{"formula": "tetragonal TiCo2Pt", "sg": "P4/mmm", "case": "(001) in-plane biaxial strain of -2.25%", "xc": "SevenNet-l3i5 (machine-learned potential)", "remark": "without LO-TO splitting", "top optical phonon [cm-1]": 241}
{"formula": "Y2H2SeS3", "sg": "Pm", "case": "-1.5% uniaxial strain along [010]", "xc": "HSE06+D3(BJ)", "remark": "without LO-TO splitting", "top optical phonon [cm-1]": 2661}
{"formula": "cubic NiSi2 (nickel disilicide)", "sg": "Fm-3m", "case": "(111) in-plane biaxial strain of +3.6%, no out-of-plane cell relaxation", "xc": "MACE-MPA-0 (machine-learned potential)", "remark": "without LO-TO splitting", "top optical phonon [cm-1]": 256}
{"formula": "HfPd", "sg": "P4/nmm", "xc": "SOGGA", "remark": "without LO-TO splitting", "top optical phonon [cm-1]": 162}
{"formula": "tetragonal Cu2MnSiSe4", "sg": "I-42m", "xc": "HSE06", "remark": "without LO-TO splitting", "top optical phonon [cm-1]": 418}
{"formula": "cubic ZnRh2In", "sg": "Fm-3m", "xc": "PBEsol", "remark": "without LO-TO splitting", "top optical phonon [cm-1]": 211}
{"formula": "Al3BNP3", "sg": "Cm", "case": "at 6 GPa", "xc": "HSE06", "remark": "without LO-TO splitting", "top optical phonon [cm-1]": 763}
{"formula": "RbAlSi", "sg": "P63/mmc", "xc": "PBEsol", "remark": "without LO-TO splitting", "top optical phonon [cm-1]": 436}
{"formula": "cubic Cu3In", "sg": "Pm-3m", "xc": "PET-OMAD-S (machine-learned potential)", "remark": "without LO-TO splitting", "top optical phonon [cm-1]": 200}
{"formula": "hexagonal Zr4AsO2S", "sg": "P-6m2", "xc": "MACE-MPA-0 (machine-learned potential)", "remark": "without LO-TO splitting", "top optical phonon [cm-1]": 285}
{"formula": "monoclinic NaLi2V3O6", "sg": "Cm", "xc": "PET-OMAD-S (machine-learned potential)", "remark": "without LO-TO splitting", "top optical phonon [cm-1]": 718}
{"formula": "trigonal Ga5AlP6", "sg": "P3m1", "xc": "r2SCAN", "remark": "without LO-TO splitting", "top optical phonon [cm-1]": 461}